Computed values

r2SCAN+U run on ZrVO4 [I41md] finished: total magnetic moment per atom = 0.17 Bohr magnetons per atom
r2SCAN run on MgVRhIr [F-43m] finished: total magnetic moment per atom = 0.25 Bohr magnetons per atom
r2SCAN run on Ti2Rh5GaB2 [P4/mbm] finished: total magnetic moment per atom = 0.00 Bohr magnetons per atom
r2SCAN+U run on Na2PbNpCl8 [P2/m] finished: total magnetic moment per atom = 0.25 Bohr magnetons per atom
r2SCAN run on La2Ru12Si7 [P-6] finished: total magnetic moment per atom = 0.00 Bohr magnetons per atom
r2SCAN+U run on LiCrF4 [P21/c] finished: total magnetic moment per atom = 0.00 Bohr magnetons per atom
r2SCAN+U run on Ag3CrBr2Cl6 [C2/m] finished: total magnetic moment per atom = 0.00 Bohr magnetons per atom
r2SCAN run on Zr2Mo [C2/m] finished: total magnetic moment per atom = 0.27 Bohr magnetons per atom
r2SCAN run on SrZnIrO5 [C2/c] finished: total magnetic moment per atom = 0.00 Bohr magnetons per atom
r2SCAN run on Ni5PdPt6 [Immm] finished: total magnetic moment per atom = 0.58 Bohr magnetons per atom
r2SCAN+U run on KZnCrF6 [P-31c] finished: total magnetic moment per atom = 0.33 Bohr magnetons per atom
r2SCAN+U run on Ce4CI2Br3 [C2/m] finished: total magnetic moment per atom = 0.00 Bohr magnetons per atom
r2SCAN+U run on Cs3Ag2PuCl8 [C2/m] finished: total magnetic moment per atom = 0.36 Bohr magnetons per atom
r2SCAN run on MoPd6Zn [P4/mmm] finished: total magnetic moment per atom = 0.00 Bohr magnetons per atom
r2SCAN+U run on V2P2O7 [C2/m] finished: total magnetic moment per atom = 0.00 Bohr magnetons per atom
r2SCAN run on Sc3Co2In3 [P-62m] finished: total magnetic moment per atom = 0.00 Bohr magnetons per atom
r2SCAN run on LaNi4Ir [Cmmm] finished: total magnetic moment per atom = 0.28 Bohr magnetons per atom
r2SCAN+U run on RbFeBP2O8(OH) [P21/c] finished: total magnetic moment per atom = 0.00 Bohr magnetons per atom
r2SCAN+rVV10 run on VOTe [Pmmn] finished: total magnetic moment per atom = 0.50 Bohr magnetons per atom
r2SCAN+rVV10 run on AgTiF6 [C2/m] finished: total magnetic moment per atom = 0.00 Bohr magnetons per atom
r2SCAN+rVV10 run on K2MgNpSe4 [P2/m] finished: total magnetic moment per atom = 0.00 Bohr magnetons per atom
r2SCAN run on TaMnRu2 [Fm-3m] finished: total magnetic moment per atom = 0.00 Bohr magnetons per atom
r2SCAN run on Co3Ga2 [P4/mmm] finished: total magnetic moment per atom = 0.48 Bohr magnetons per atom
r2SCAN+U run on CaPbMn2F8 [Cmmm] finished: total magnetic moment per atom = 0.00 Bohr magnetons per atom
r2SCAN run on Y8PtCu2 [C2/m] finished: total magnetic moment per atom = 0.06 Bohr magnetons per atom
r2SCAN+U run on Rb3CaMn2F9 [P-3m1] finished: total magnetic moment per atom = 0.00 Bohr magnetons per atom
r2SCAN run on RhPd2Pt2 [R-3m] finished: total magnetic moment per atom = 0.53 Bohr magnetons per atom
r2SCAN+rVV10 run on Tl2Bi2US6 [C2/m] finished: total magnetic moment per atom = 0.00 Bohr magnetons per atom
r2SCAN run on Ni9PdAl2 [P4/mmm] finished: total magnetic moment per atom = 0.35 Bohr magnetons per atom
r2SCAN+U+rVV10 run on C6H12CuN6O10 [P-1] finished: total magnetic moment per atom = 0.03 Bohr magnetons per atom
r2SCAN+U run on Zn3Fe4Mo6O24 [P-1] finished: total magnetic moment per atom = 0.38 Bohr magnetons per atom
r2SCAN run on Ba2CaCu2MoO8 [P4/mmm] finished: total magnetic moment per atom = 0.00 Bohr magnetons per atom